DFT results

monoclinic Mg2O8Ta3 (C2/m, monoclinic), keeping the Mg2V3O8 lattice by r2SCAN meta-GGA => nearest-neighbor distance averaged over all atoms 1.963 Å, average of the 6 shortest interatomic distances from the Ta site 2.014 Å